| Formula | Case | Method | Remark | A_iso(⁷⁵As) [MHz] | ⁷⁵As dipolar hyperfine coupling A_dip (A∥ = A_iso + 2A_dip) [MHz] |
|---|---|---|---|---|---|
| GaAs | defect pair of B replacing Ga and an As vacancy, charge 0, spin 1/2, about Cs symmetry, nucleus: As with 4 Ga at 2.45 to 2.46 Å, 5.87 Å from the atom with the most spin | PBEsol on HSE06 geometries | this charge is never the stable one; the isotropic part lacks core polarization; in a test radical the isotropic part was over 25% off the all-electron value | 87.8 | 6.07 |